DFT results

We ran r²SCAN on ZrMo2O8 [P4/nnc] and found that its energy of formation is -2.52 eV per atom.
We ran r²SCAN on Ba$_4$GeO$_3$ [Cmcm] and found that its theoretical band gap is 0.00 eV.
We ran r²SCAN on TlCoFe2Te3 [P21/m] and found that its shear modulus is 14 GPa and its Young's modulus is 36 GPa.
When CuAl$_3$O$_6$(10$\bar{1}$4) [R3] is calculated with r2SCAN+U, the surface energy is 1.58 J/m².